Simulation summary

Gd₂Si₂O₇ [P2₁/c, #14], 300 K by DFT-r2SCAN → κ_lat 2.9 W/(m·K), lattice thermal conductivity without isotope scattering 2.9 W/(m·K), lattice thermal conductivity at a grain size of 100 nm 2.3 W/(m·K), lattice heat diffusivity 1.2 mm²/s, isochoric heat capacity per unit volume 2.40 MJ/(m³ K), anharmonic phonon line width in % of frequency (heat-capacity-weighted average) 1.8